1. orthorhombic gold difluoride in Cmce: r2SCAN+D3(BJ) theoretical band-gap energy 0.00 eV
2. orthorhombic IrScTi(001) surface in Pnma, film thickness 7.7 Å: HSE12s theoretical band-gap energy 0.00 eV
3. LiGaSi in F-43m: GGA-PBEsol (remark: doubtful: the gap is so narrow that the bands may be crossed or inverted) theoretical band-gap energy 0.09 eV
4. Ca2VIr3 in P63/mmc, (10-10) surface, 14.2 Å film: HSE12 theoretical band-gap energy 0.00 eV